CCSD(T) with measured sublimation enthalpies predicts that the reaction Ru(C2H5)Cp(CO)2(g) + 16 H2O(g) → Ru(s) + 9 CO2(g) + 21 H2(g) has a reaction enthalpy at 298 K of 6.23 eV. CCSD(T) with measured sublimation enthalpies predicts that the reaction MoO2(acac)2(g) + 1/6 O3(g) → Mo(s) + 7/2 CH3CHO(g) + 3 CO(g) (acac: acetylacetonate) has a reaction enthalpy at 298 K of 2.75 eV. CCSD(T) with measured sublimation enthalpies predicts that the reaction Rh(C2H4)2(acac)(g) + 5/2 H2(g) → Rh(s) + 2 C2H4(g) + 2 CO(g) + 3 CH4(g) (acac: acetylacetonate) has a reaction enthalpy at 298 K of -1.00 eV.